First-principles data

RuO₄ adsorbed on CO-precovered Ru(0001) with 5.9 CO per nm², 1.02 nm² cell | rev-vdW-DF2 (remark: an adsorbed state may be short-lived; it may split as it lands) | q_ads (Bader): -2.16 e | change in work function due to adsorption: 0.11 eV | highest harmonic vibrational frequency of the adsorbate: 640 cm-1